DFT results

Compound  System  Method  Remark  Result
amorphous Si3N4 with 4.3 NH2 and 4.3 NH per nm²  reaction N-H* + Hf(NMe2)4 → N-Hf(NMe2)3* + HNMe2 (first ligand exchange), in-plane supercell area 1.16 nm²  r2SCAN+rVV10  this method missed its lab check on barriers; its edge-sharing tetrahedra may be unusually reactive; one patch of a glass that a learned potential made; the path ends above the lowest product, and the step's own rise may be far lower  maximum uphill energy along the full pathway through desorption, from any state to any later one 0.70 eV
near-surface O out-diffusion in Pd(111)  3 O adatoms per cell (5.0 nm⁻²), the most weakly bound one resurfacing from its preferred site at most 2.15 Å deep to its preferred surface site while the rest remain adsorbed  BEEF-vdW on rescaled rev-vdW-DF2 geometries  not checked against measurements  overall energy barrier without zero-point correction 0.11 eV
O penetration into Ru(10-11)  most weakly bound O adatom at a coverage of 15.1 atoms/nm² (10 per cell), the rest remaining adsorbed, from its most stable surface site to its most stable subsurface site within 2.15 Å of the surface  rev-vdW-DF2  not checked against measurements; a lower route may have been missed; the highest saddle may be that of a move along the surface  overall energy barrier without zero-point correction 2.39 eV; barrier zero-point correction ΔZPE -0.02 eV; pre-exponential factor at 300 °C 5.9e+12 s⁻¹
H-covered Si0.25Ge0.75(001)-2×1, strained to the lattice of Si (−3.0%)  reaction H* + H* → H2(g) (recombinative desorption) at neighbouring atoms of two dimers in one row (Si-H and Si-H), 2.36 nm² cell  rev-vdW-DF2//r2SCAN+rVV10  r2SCAN+rVV10 missed its lab check on barriers; one random arrangement of the alloy  maximum rise in energy from any state to a later one on the full reaction and desorption profile 2.27 eV